Calculated properties

the reaction SiH3N(CH3)2* → SiH2N(CH3)2* + H* on Si-terminated MnP-type RhSi(011) (axes b < a < c); harmonic transition-state theory on RPBE//rev-vdW-DF2 (remark: it probably has a faster way to split); 200 °C forward rate constant, log10(k/s⁻¹) 12.6; 300 °C forward rate constant, log10(k/s⁻¹) 12.7; 400 °C forward rate constant, log10(k/s⁻¹) 12.8; log10(k_rev/s⁻¹) at 300 °C, per site at unit coverages 5.8; base-10 logarithm of the reactive sticking coefficient at 300 °C -1.0